r²SCAN predicts that a defect pair of an O interstitial and interstitial H (O_i–H_i) in monoclinic gallium sesquioxide (charge -1, C1 but nearly Cs symmetry, local vibrational mode: the 4th highest of 5) has an E_kin(atom)/E_kin(mode) for O at 2.28 Å from the defect O (larger ratio of 2 such atoms) of 0.42, a fraction of the mode's kinetic energy on an O atom 2.28 Å from the defect O (smaller fraction of 2 such atoms) of 0.31 and a kinetic energy distribution (KED) fraction for the O atom in the defect of 0.15. r²SCAN predicts that O on N's site next to Si on N's site in β-Si3N4 (P63/m) (charge -2, C1 symmetry, local vibrational mode: the only one, in a phonon gap) (remark: may lie within the host's longitudinal optical band) has a fractional contribution to the mode kinetic energy from a Si neighbour 1.64 Å away from the O of the defect of 0.19, a kinetic energy distribution (KED) fraction for the O atom in the defect of 0.16, a fractional contribution to the mode kinetic energy from a Si neighbour 1.63 Å away from the O of the defect of 0.16 and a squared amplitude of the normalized mass-weighted eigenvector on a Si atom close to the defect of 0.07. r²SCAN predicts that a defect pair of a Si-on-C antisite and a C-on-Si antisite (Si_C–C_Si) in 4H-carborundum (P63mc) (4H polytype, charge 0, Cs symmetry, local vibrational mode: the 2nd highest of 4, mostly of atoms other than the defect's C and Si, in a phonon gap) has a fractional contribution to the mode kinetic energy from one C neighbor 1.65 Å from the defect's C of 0.37, a fractional contribution to the mode kinetic energy from one C neighbor 1.66 Å from the defect's C of 0.22, a fractional contribution to the mode kinetic energy from one C neighbor 1.67 Å from the defect's C of 0.04 and a kinetic energy distribution (KED) fraction for the C atom in the defect of 0.03. r²SCAN predicts that a defect pair of interstitial H and a Ge substitutional (H_i–Ge_Si) in c-elemental silicon (charge -1, C3v symmetry, local vibrational mode: the 2nd highest of 2, a bend or wag of H across its bond to Si, 2-fold degenerate) has a kinetic energy distribution (KED) fraction for the H atom in the defect of 0.97. r²SCAN predicts that a defect pair of substitutional C on the O site and substitutional B on the Si site (C_O–B_Si) in α-quartz silicon(IV) oxide (P3221) (charge +1, C1 symmetry, local vibrational mode: the highest of 4, mainly a stretch of O-C) has a kinetic energy distribution (KED) fraction for the C atom in the defect of 0.52, a modal KE fraction (O neighbour, 1.28 Å from defect C) of 0.38, a kinetic energy distribution (KED) fraction for the B atom in the defect of 0.06, a modal KE fraction (O neighbour, 1.33 Å from defect B) of 0.03 and an angle of the mode eigenvector to the crystallographic c axis at the defect's carbon atom of 49 deg. r²SCAN predicts that a N-on-Ga antisite (N_Ga) in α-gallium mononitride (charge 0, C3v symmetry, local vibrational mode: the 4th highest of 4 found about its light atoms, 2-fold degenerate, in a phonon gap) (remark: the structure may be metastable in r2SCAN; further local modes may be missing; may depend on the cell's size and k-points) has a kinetic energy distribution (KED) fraction for the N atom in the defect of 0.27, a share of the mode's kinetic energy (on an N 1.55 Å from the defect's N, the highest in share of 3 such) of 0.17, a share of the mode's kinetic energy (on an N 1.55 Å from the defect's N, the 2nd highest in share of 3 such) of 0.16 and a share of the mode's kinetic energy (on an N 1.55 Å from the defect's N, the 3rd highest in share of 3 such) of 0.16. r²SCAN gives C on O's site next to Ca on Hf's site in monoclinic HfO2 (P21/c) (charge +2, at a 3-fold site of O, C1 symmetry, local vibrational mode: the 2nd highest of 2, mainly a stretch of O-C) a kinetic energy distribution (KED) fraction for the C atom in the defect of 0.65 and a modal KE fraction (O neighbour, 1.33 Å from defect C) of 0.33. r²SCAN gives a vacancy of O next to interstitial H in α-Al2O3 (R-3c) (charge +1, C2 symmetry, local vibrational mode: the highest of 3) (remark: the H fills the vacancy) a kinetic energy distribution (KED) fraction for the H atom in the defect of 0.95 and an angle of the mode eigenvector to the crystallographic c axis at the defect's hydrogen atom of 49 deg.